Simulation summary

According to r2SCAN+rVV10, Al6GaAs7 (I-4m2) (remark: doubtful) has a CBM effective mass of 0.33 m₀. According to r²SCAN, strontium zirconate (SrZrO3) (R3c) (remark: doubtful; without LO-TO splitting) has a maximum zone-center phonon frequency (no LO-TO splitting) of 802 cm⁻¹. According to r²SCAN, Ni2PdPtSi2 (P4mm) ([001] axis strained uniaxially by -1.6%) has a product of resistivity and electron mean free path along the c direction of 30.96 10⁻¹⁶ Ω m², a strain energy Es of 2.741 meV per atom and a uniaxial stress (+ tensile, − compressive) of -4.374 GPa. According to HSEsol, Ni2NbSi2 (I4/mmm) has a calculated energy band gap of 0.00 eV. At the HSEsol level, InCuNiHf (F-43m) shows an average volume per atom of 15.2 Å^3/atom. At the PET-OMAD-S (machine-learned potential) level, KTlRb2H4 (Cmmm) shows a bulk modulus B0 of 16 GPa. At the PBEsol level, RhYLaGe (Amm2) shows an average volume per atom of 23.0 Å^3/atom. At the SevenNet-l3i5+D3(BJ) (machine-learned potential) level, NbS2F2 (P-1) shows a bulk modulus B0 of 33 GPa. According to PBEsol+D3, GeSSe (I212121) has a calculated min. direct gap of 1.911 eV. At the MACE-MPA-0+D3(BJ) (machine-learned potential) level, In2Si4O11 (P-1) shows a ΔHf of -2.43 eV per atom. At the SCAN+rVV10 level, Ga4CdP4Se (R3m) shows a calculated min. direct gap of 1.536 eV. According to HSE06, bcc molybdenum ([110] axis strained uniaxially by -1%) has a calculated energy band gap of 0.00 eV. Measurements on unstrained Mo (Im-3m) find a band gap of 0 eV (a metal, no gap). At the r2SCAN+D3(BJ)-ATM level, lutetium tantalate (LuTaO4) (C2/m) (remark: doubtful) shows a harmonic mean of the directional hole effective masses of 5.666 m₀. At the rVV10 level, SnGaSe3 (P-31m) shows a lowest ω_opt(Γ) (< 0 if imaginary) of 28.33 cm⁻¹. At the AK13 level, PbIn2CaI6 (R3) shows a CBM effective mass of 1.42 m₀. At the SevenNet-l3i5 (machine-learned potential) level, CrMoNi8 (P4/m) shows a G_VRH of 72.65 GPa, a Young's modulus E in the Hill approximation of 196.5 GPa, a maximum zone-centre phonon frequency ω_max of the modelled cell of 275.6 cm⁻¹, an E_mix (ref. CrNi4 and MoNi4, both I4/m) of -8.155 meV per atom, a Poisson's ratio (Voigt–Reuss–Hill average) of 0.352 and a longitudinal wave speed cL in a polycrystal of 5.914 km/s. According to PBEsol, W5V3 (P4/mmm) has an elastic stiffness constant C33 of 470.1 GPa, an elastic stiffness constant C44 of 85.45 GPa, a Poisson's ratio (Voigt–Reuss–Hill average) of 0.331, a longitudinal wave speed cL in a polycrystal of 5.229 km/s, a polycrystalline shear wave velocity of 2.629 km/s and an elastic Debye temperature θD of 359.4 K. According to LDA+SOC, GaZn2BaGe (I-4m2) (at the lattice parameters of BaAu2GaGe) has an electronic density of states near the Fermi level (within about 0.2 eV) of 0.434 states/eV per atom. According to PET-MAD-S 1.6 (machine-learned potential), ordered La2Se2.5S0.5 (Pm) (remark: without LO-TO splitting) has a maximum zone-center phonon frequency (no LO-TO splitting) of 267 cm⁻¹. At the r²SCAN level, chalcopyrite CdGeAs2 (I-42d) shows a length of lattice vector a of 5.981 angstrom, a lattice parameter c of 11.30 angstrom, a theoretical density of 5.503 g/cm³ and a mean NN distance of 2.496 angstrom. In the lab, it shows a = 5.943, c = 11.217 Å (tetragonal) and a density of 5.612 g/cm³ (X-ray). At the SevenNet-0 (machine-learned potential) level, Rh2FeHf3 (P4/mmm) (remark: doubtful: it relaxed to a cell whose proportions differ from the given one's by over 8%) shows a ΔHf of -0.74 eV per atom. According to BEEF-vdW, ordered Ga2.5Al0.5N2As (P3m1) has a calculated energy band gap of 0.00 eV. At the HSE06 level, ZnCaGe2 (R-3m) (remark: doubtful) shows a Fermi-surface average of vF of 6.648 10⁵ m/s. At the r2SCAN+rVV10 level, CsCaSCl (R3m) (at the lattice parameters of CaTlSCl) (remark: without LO-TO splitting) shows a maximum zone-center phonon frequency (no LO-TO splitting) of 292 cm⁻¹.